Calculated properties

compound  space group  theory  PDOS(E<sub>F</sub>) of barium 5d orbitals per eV per atom of Ba  PDOS(E<sub>F</sub>) of calcium 3d orbitals per eV per atom of Ca  PDOS(E<sub>F</sub>) of tin 5s orbitals per eV per atom of Sn  PDOS(E<sub>F</sub>) of tin 5p orbitals per eV per atom of Sn  PDOS(E<sub>F</sub>) of oxygen 2p orbitals per eV per atom of O
barium calcium tin oxide (Ba<sub>3</sub>CaSn<sub>2</sub>O<sub>9</sub>)  P-3m1  DFT (r2SCAN)  0.049  0.033  0.00  0.007  0.70